Simulation summary

DD-r²SCANH gives Sr₂CAs₂ClBr (space group Cm, No. 8) a calculated bandgap of 2.42 eV.
HSE06 gives PbGe₂Te₃ (space group Cm, No. 8) (+2% equibiaxial strain in (001)) a calculated bandgap of 0.78 eV.
HSE06 predicts that silver indium diselenide (space group R3̄m, No. 166) has an E_f of -0.44 eV/atom. In the lab, AgInSe2 (I-42d) shows a formation enthalpy of -241.8 kJ/mol.
LDA predicts that KNaLi2Se2 (space group P4mm) (remark: doubtful) has a hole conductivity effective mass (directional harmonic mean) of 0.659 m_e.
HISS predicts that InB₄P₄Sb (space group I4̄, No. 82) (lattice fixed to that of GaB₄P₄Sb) has a calculated bandgap of 1.97 eV.
HSE06 predicts that NbPt (space group Pmma) (+1.6% uniaxial strain along [001], other dimensions held) has a lowest ω_opt(Γ) (< 0 if imaginary) of 76.26 cm^-1.
PBEsol predicts that Ba₂SeH₂ (space group P3̄m1, No. 164) (remark: without LO-TO splitting) has a highest optical phonon frequency at Γ of 738 cm^-1.
PBEsol gives Bi₃AuFe (space group P2₁/m, No. 11) (remark: doubtful) a DOS within ~0.2 eV of EF of 0.546 states/eV per atom.
r2SCAN predicts that MnP-type palladium monosilicide (-3.6% uniaxial strain parallel to [001]) (remark: without LO-TO splitting) has a highest optical phonon frequency at Γ of 381 cm^-1.
vdW-DF-cx gives W2RhCu (space group I4/mmm) an E_f of 0.17 eV/atom.
HSE06 gives HfSi₃O₈ (space group Immm, No. 71) (remark: doubtful: it includes the strain energy of another functional's geometry) an enthalpy of mixing ΔH_mix from the P42/mnm end members SiO₂ and HfO₂ of 174.7 meV per atom.
PBEsol gives Ga₃PSb₂ (space group I4̄m2, No. 119) a lowest ω_opt(Γ) (< 0 if imaginary) of 48.48 cm^-1, a Tr(κL)/3 at room temperature of 16.37 W/(m K), a phonon thermal conductivity perpendicular to the c-axis at room temperature of 17.72 W/(m K) and a mean κ_lat of the monoisotopic crystal at room temperature of 16.72 W/(m K).
PBEsol predicts that ordered In₀.₂Al₀.₈P₀.₆As₀.₄ (space group R3m, No. 160) has an electron effective mass m* of 0.34 m_e.
r2SCAN gives Sn₄Si₃C (space group P3m1, No. 156) a volume per atom of 24.4 A^3/atom.
HSE06 predicts that CsKLi2Se2 (space group P4mm) has an electron effective mass m* of 0.30 m_e.
r2SCAN predicts that Pd₃Nb₃Ti₃Zr₂Hf (space group Cmm2, No. 35) has a mean separation ⟨d⟩ between zirconium and its 14 closest neighbors of 3.068 Å.